Calculated properties

formula, case, method, remark, result
a free-standing (111) film of 6 cation layers cut from polar orthorhombic (Pca21) HfO2, "polar axis c, with 1 × (OH⁻ added on the positive face and H⁺ added on the negative face), doped with 2 Al for Hf and 1 O vacancy per 45 Å² cell, dopants in the outermost cation layer at the polarization's negative face", r2SCAN on r2SCAN+rVV10 geometries, not checked against measurements; includes a lasting rearrangement of the host, solution energy relative to corundum and monoclinic HfO2 0.613 eV per Al
"slab model of the monoclinic ZrO2 (-111) surface (P21/c, free-standing, 6 cation layers)", "bare, doped with 1 Al for Zr and 1 F for O per 44 Å² cell, dopants in the outermost cation layer", PBEsol on r2SCAN+rVV10 geometries, not checked against measurements, incorporation energy per Al (corundum-type α-Al2O3 and HF → monoclinic ZrO2 and H2O) -0.447 eV per Al; doping-induced shift of the dopant-side vacuum level relative to the far-side vacuum level 0.01 eV